First-principles data

KNaLiAlH6 (F-43m) was studied in r2SCAN+D3(BJ)-ATM, where its mean electron effective mass equals 0.51 m_e.

LiBaOH (P4/nmm) was studied in HSE06, where its mean electron effective mass equals 0.47 m_e.

Ge5Si (P21) was studied in r²SCAN, where its mean electron effective mass equals 0.14 m_e.

CsTlInNbTe4 (I222) was studied in mBEEF (remark: doubtful), where its mean electron effective mass equals 0.95 m_e.

Within HLE17, MgHgS2 (R-3m) is found to have a mean electron effective mass of 0.29 m_e.

Within PBEsol, YCd2AsO6 (R3) is found to have a mean electron effective mass of 0.28 m_e.

Within PBEsol, Na2AlGaS4 (I-4) is found to have a mean electron effective mass of 0.28 m_e.

Within r²SCAN, KInSiGeO6 (C2) is found to have a mean electron effective mass of 0.39 m_e.

Within WC, SrRuHgH6 (R3m) (remark: doubtful) is found to have a mean electron effective mass of 1.96 m_e.

MgZnSn2Se3Te (Cm) was studied in vdW-DF2, where its mean electron effective mass equals 0.26 m_e.

Within r2SCAN+rVV10, NaMoGa2F6 (Fm-3m) is found to have a mean electron effective mass of 0.52 m_e.

BeZn3S2Se2 (Pm) was studied in r²SCAN, where its mean electron effective mass equals 0.22 m_e.